{"formula": "trigonal KBaFeF₆ (potassium barium iron fluoride)", "sg": "P312", "xc": "r2SCAN+U", "ΔH_f [eV per atom]": -3.23}
{"formula": "tetragonal intermetallic Ti₅NbSn₂", "sg": "P4̄m2", "xc": "r2SCAN", "ΔH_f [eV per atom]": -0.32}
{"formula": "ScCoPt2", "sg": "P4/mmm", "xc": "r2SCAN", "ΔH_f [eV per atom]": -0.85}
{"formula": "Rb2AlH2F3", "sg": "Cmmm", "xc": "r2SCAN", "ΔH_f [eV per atom]": -2.22}
{"formula": "monoclinic Li₃Mn₂TiS₆ (lithium manganese titanium sulfide)", "sg": "C2/m", "xc": "r2SCAN", "ΔH_f [eV per atom]": -1.33}
{"formula": "triclinic C₁₇H₁₈N₂O₂", "sg": "P1̄", "xc": "r2SCAN+rVV10", "ΔH_f [eV per atom]": -0.16}
{"formula": "monoclinic TlAgAcBr₅ (thallium silver actinium bromide)", "sg": "C2/c", "xc": "r2SCAN+rVV10", "ΔH_f [eV per atom]": -1.43}
{"formula": "rhombohedral Na₃Bi₃USe₈ (sodium bismuth uranium selenide)", "sg": "R3̄m", "xc": "r2SCAN+rVV10", "ΔH_f [eV per atom]": -0.97}
{"formula": "NaCuS2", "sg": "Pnnm", "xc": "r2SCAN", "ΔH_f [eV per atom]": -0.64}
{"formula": "tetragonal Cs₄SeS", "sg": "P4/mmm", "xc": "r2SCAN+rVV10", "ΔH_f [eV per atom]": -1.28}
{"formula": "orthorhombic intermetallic SrCaPtAg", "sg": "Amm2", "xc": "r2SCAN", "ΔH_f [eV per atom]": -0.61}
{"formula": "monoclinic Rb₃Al₂As₃ (rubidium aluminum arsenide)", "sg": "P2₁/m", "xc": "r2SCAN+rVV10", "ΔH_f [eV per atom]": -0.72}
{"formula": "Ag14ZnSi", "sg": "Amm2", "xc": "r2SCAN", "ΔH_f [eV per atom]": 0.06}
{"formula": "tetragonal intermetallic MoPd₁₂Zn₃", "sg": "P4/mmm", "xc": "r2SCAN", "ΔH_f [eV per atom]": -0.27}
{"formula": "monoclinic NiCrO(PO₄)", "sg": "C2/c", "xc": "r2SCAN+U", "ΔH_f [eV per atom]": -2.20}
{"formula": "monoclinic intermetallic Ca₅Y", "sg": "P2/m", "xc": "r2SCAN", "ΔH_f [eV per atom]": 0.07}